one H atom on free-standing monolayer h-BN with a four-atom hole (one B and its three neighbours) was studied in transition-state theory on rev-vdW-DF2 on r2SCAN+rVV10 geometries (remark: not checked against measurements; bonds of the sheet break open; only between two bound sites, not for getting free; leaving the opening costs more; rough, by a factor of ten or more; no tunnelling), where its log10 of the jump frequency in s⁻¹ from the landing site over the through-membrane barrier at 25 °C equals 10.4 and its log10 of the jump frequency in s⁻¹ from the landing site over the through-membrane barrier at 400 °C equals 11.9.

a lone Si atom on free-standing monolayer h-BN with a four-atom defect hole consisting of one B site and its three neighbouring sites was studied in transition-state theory on rev-vdW-DF2 on r2SCAN+rVV10 geometries (remark: not checked against measurements; bonds of the sheet break open; only between two bound sites, not for getting free; leaving the opening costs more; rough, by a factor of ten or more; no tunnelling), where its log10 of the jump frequency in s⁻¹ from the landing site over the through-membrane barrier at 25 °C equals -13.4 and its log10 of the jump frequency in s⁻¹ from the landing site over the through-membrane barrier at 400 °C equals 1.1.

B/1H-WS$_2$ (one B atom, pristine free-standing monolayer) was studied in transition-state theory on rev-vdW-DF2 on r2SCAN+rVV10 geometries (remark: not checked against measurements; bonds of the sheet break open; only between two bound sites, not for getting free; rough, by a factor of ten or more; no tunnelling), where its log10 of the jump frequency in s⁻¹ from the landing site over the through-membrane barrier at 25 °C equals 6.2 and its log10 of the jump frequency in s⁻¹ from the landing site over the through-membrane barrier at 400 °C equals 10.0.

Within transition-state theory on r2SCAN+rVV10, one F atom on free-standing monolayer 1H-MoS2 with one S vacancy in the upper face (remark: not checked against measurements; bonds of the sheet break open; the atom probably desorbs more easily than it passes; rough, by a factor of ten or more; no tunnelling) is found to have a log10 k$_{pen}$ (s⁻¹), from where it lands from above, 25 °C of -88.0, a log10 of the prefactor for crossing the barrier through the sheet in s⁻¹ (from where it lands from above, 25 °C) of 12.7, a log10 k$_{pen}$ (s⁻¹), from where it lands from above, 400 °C of -31.8 and a log10 of the prefactor for crossing the barrier through the sheet in s⁻¹ (from where it lands from above, 400 °C) of 12.8.

Within transition-state theory on r2SCAN+rVV10, one He atom on free-standing graphene with a divacancy whose 4 rim atoms each carry one H (remark: not checked against measurements; rough, by a factor of ten or more; no tunnelling) is found to have a common logarithm of the passage rate in s⁻¹ through one opening from gas at 1 bar and 25 °C of -27.2, a log₁₀ of the preexponential factor A in s⁻¹ for crossing the membrane, per opening, from gas at 25 °C and 1 bar of 5.7, a common logarithm of the passage rate in s⁻¹ through one opening from gas at 1 bar and 400 °C of -8.3 and a log₁₀ of the preexponential factor A in s⁻¹ for crossing the membrane, per opening, from gas at 400 °C and 1 bar of 6.3.

Within transition-state theory on RPBE-D3(0) on r2SCAN+rVV10 geometries, one selenium atom on free-standing monolayer hexagonal BN with a 21.8° tilt boundary made of pentagons and heptagons, with N–N bonds (relaxed defect with distinct sides, one designated upper) (remark: not checked against measurements; bonds of the sheet break open; the atom probably desorbs more easily than it passes; rough, by a factor of ten or more; no tunnelling) is found to have a log10 k$_{pen}$ (s⁻¹), from where it lands from above, 25 °C of -49.6 and a log10 k$_{pen}$ (s⁻¹), from where it lands from above, 400 °C of -15.0.

one Br atom on free-standing monolayer 1H-WS2 with two S vacancies, one in each face and as close as they can be was studied in transition-state theory on r2SCAN+rVV10 (remark: not checked against measurements; bonds of the sheet break open; new bonds form within the sheet; an electronic state is unsure; the atom probably desorbs more easily than it passes; rough, by a factor of ten or more; no tunnelling), where its log10 of the jump frequency in s⁻¹ from the landing site over the through-membrane barrier at 25 °C equals -67.8, its log10 of the attempt frequency in s⁻¹ for penetrating the sheet from the landing site, 25 °C equals 12.4, its log10 of the jump frequency in s⁻¹ from the landing site over the through-membrane barrier at 400 °C equals -23.1 and its log10 of the attempt frequency in s⁻¹ for penetrating the sheet from the landing site, 400 °C equals 12.4.

single B atom on free-standing 1H-WSe$_2$ (monolayer), two Se vacancies, one per face, at the shortest possible distance was studied in transition-state theory on r2SCAN+rVV10 (remark: not checked against measurements; bonds of the sheet break open; only between two bound sites, not for getting free; leaving the opening costs more; rough, by a factor of ten or more; no tunnelling), where its log10 of the jump frequency in s⁻¹ from the landing site over the through-membrane barrier at 25 °C equals 5.3, its log10 of the attempt frequency in s⁻¹ for penetrating the sheet from the landing site, 25 °C equals 12.9, its log10 of the jump frequency in s⁻¹ from the landing site over the through-membrane barrier at 400 °C equals 9.6 and its log10 of the attempt frequency in s⁻¹ for penetrating the sheet from the landing site, 400 °C equals 12.9.